Simulation summary

* C2ClNO (space group P-1): r²SCAN+rVV10 (remark: doubtful) hole effective mass (harmonic mean over directions) 4.254 m0
* C6H2Al2Cl2O4 (space group P-1): rVV10 (remark: doubtful) hole effective mass (harmonic mean over directions) 7.787 m0
* cubic SrTiO3 (space group Pm-3m), +4.5% shear strain between [001] and [110]: LAK hole effective mass (harmonic mean over directions) 1.206 m0, median optical transition energy 6.412 eV, energy difference ΔE with respect to the unstrained lattice 9.426 meV/atom, τ<sub>shear</sub> 5.479 GPa
* AlInScN<sub>3</sub> (space group P3m1), [0001] axis strained by +2.4%, remaining dimensions unchanged: PBEsol hole effective mass (harmonic mean over directions) 0.491 m0, energy difference ΔE with respect to the unstrained lattice 4.926 meV/atom, uniaxial stress (+ tensile, − compressive) 5.185 GPa
* SeS (space group P1), at 6 GPa: r²SCAN+D3(BJ) (remark: doubtful) hole effective mass (harmonic mean over directions) 0.251 m0
* AlGaSe<sub>3</sub> (space group Cmc2<sub>1</sub>): BEEF-vdW (remark: doubtful: it relaxed to a cell whose proportions differ from the given one's by over 8%) hole effective mass (harmonic mean over directions) 0.729 m0
* C<sub>2</sub>H<sub>6</sub>S<sub>2</sub> (space group P2<sub>1</sub>2<sub>1</sub>2<sub>1</sub>), sheared by +4.5% between the [100] and [010] axes: r²SCAN+D3(BJ) hole effective mass (harmonic mean over directions) 3.739 m0, energy difference ΔE with respect to the unstrained lattice 0.461 meV/atom, τ<sub>shear</sub> 0.235 GPa
* C<sub>4</sub>H<sub>7</sub>BrINTe<sub>2</sub> (space group Cc), under an applied pressure of 3 GPa: MS-B86bl hole effective mass (harmonic mean over directions) 2.455 m0